DFT results

Task: estimate the PBEsol result for the V_Sb⁰ defect in NiYSb [F-43m] (24-atom simulation cell, with respect to the elemental phases).
Answer: formation energy E_f 4.51 eV